Calculated properties

With r²SCAN, quasi-harmonic to first order, we obtain for BiSrK [Pnma] a mean linear thermal expansion at 300 K by r2SCAN of 21.0 10⁻⁶/K, a mean Grüneisen parameter at 300 K by r2SCAN of 1.18 and a thermal pressure coefficient at 300 K by r2SCAN of 1.14 MPa/K.

Calculations on the (1 0 0) surface of PbCa2SrTe4 [P4/mmm] with r²SCAN+rVV10 yield a surface energy of 0.41 J/m2.

Calculations on CoMgCaH6 [P4/nmm] with r2SCAN yield a formation energy of -0.40 eV/atom.

With r²SCAN+rVV10, we obtain for PtCdTe2Cl2 [P-3m1] a density of 6.56 g/cm³, an energy above competing phases of 29 meV/atom and a cohesive energy of 3.41 eV/atom.

Calculations on AgCd2GaTe4 [I-42m] with r²SCAN+rVV10 yield a magnetic moment of 0.00 μB/atom.

With r2SCAN, we obtain for La3SrKTe10 [I4mm] a width of the clear window above the lowest plasmon of 0.00 eV, a width of the hyperbolic range of photon energy of 1.85 eV, a chroma C* of 30, a lightness L* of 65, a redness a* of 27 and a yellowness b* of 13.

With r²SCAN+rVV10, we obtain for the (1 0 0) surface of BeZnS2 [P-4m2] a surface energy of 0.75 J/m2.

With r²SCAN+rVV10, we obtain for the (10-1) surface of Bi2Mo3Te3 [P21/m] a surface energy of 0.19 J/m2.